Q: What does r²SCAN give for Zn4Y3RbTe2 (R3m)?
A: The net magnetic moment μ is 0.00 μB/atom.

Q: What does r2SCAN+rVV10 give for SnGeTe2 (P2_1/m)?
A: The wavenumber of the lowest optical phonon at the Γ point is 23 cm-1 and the highest zone-centre vibrational frequency including the LO shift is 175 cm-1.